First-principles data

Q: What does r2SCAN meta-GGA give for WHf3C4 (No. 166)?
A: The density is 13.49 g/cm³, the energy above competing phases is 17 meV/atom, the cohesive energy is 8.03 eV/atom and the states at Fermi level is 0.06 per eV per atom.